Task: estimate the transition-state theory on r2SCAN+rVV10 result for the reaction RuO4 → RuO4 (which only trades O with the surface, and is left with no bond to it) on a-SiO2 (4.1 Si-CH3/nm²) (surface cell area 1.45 nm², p = 10 Pa) (remark: this method missed its lab check on sticking probabilities; a lower path may exist; a lower, reacted state exists; may include the release of crowding strain; one patch of a glass that a learned potential made; the saddle may be that of another motion; the slab may have a lower form; with estimated vibrations).
Answer: log10 of the prefactor of the reaction from the adsorbed state in s⁻¹ at 250 °C 11.6 and log10 of the first-order rate constant for reaction of the adsorbed species, in s⁻¹, at 250 °C -11.7

Q: What does transition-state theory on r2SCAN+rVV10 give for the reaction SiMe2Cl2 → SiC2H6* + Cl* + Cl* (SiMe2Cl2 = dichlorodimethylsilane) on clean (0001) surface of ruthenium (surface cell area 1.01 nm², p = 10 Pa) (remark: this method missed its lab check on sticking probabilities; with estimated vibrations)?
A: The log10 of the prefactor of the reaction from the adsorbed state in s⁻¹ at 250 °C is 12.3 and the log10 of the first-order rate constant for reaction of the adsorbed species, in s⁻¹, at 250 °C is 7.6.

Q: What does transition-state theory on r2SCAN+rVV10 give for the reaction Mo(CO)6 → Mo(CO)5* + CO* at a full inhibitor layer of butylphosphonic acid (bound by BuPO3H2 → PC4H10O3* + ½ H2; 5.4 per nm²), less one molecule per cell, on clean (110) surface of tungsten (surface cell area 1.48 nm², p = 10 Pa) (remark: not checked against measurements; a higher saddle may lie on the way; from a constrained structure, not a true saddle; the inhibitors move aside, over an unknown barrier; the reference layer relaxed to a lower form; with estimated vibrations)?
A: The log10 of the prefactor of the reaction from the adsorbed state in s⁻¹ at 250 °C is 10.0 and the log10 of the first-order rate constant for reaction of the adsorbed species, in s⁻¹, at 250 °C is -11.4.

Q: What does transition-state theory on r2SCAN+rVV10 give for the reaction N-H* + MoO2Cl2 → N-MoO2Cl* + HCl at a full inhibitor layer of butylamine (bound by BuNH2 → C4H11N*; 1.7 per nm²) on a-Si3N4 with an areal density of 4.3 per nm² for NH2 and 4.3 per nm² for NH (surface cell area 1.16 nm², p = 10 Pa) (remark: not checked against measurements; an unconfirmed saddle; its edge-sharing tetrahedra may be unusually reactive; one patch of a glass that a learned potential made; the slab has a lower form; with estimated vibrations)?
A: The log10 of the prefactor of the reaction from the adsorbed state in s⁻¹ at 400 °C is 13.2 and the log10 of the first-order rate constant for reaction of the adsorbed species, in s⁻¹, at 400 °C is 8.9.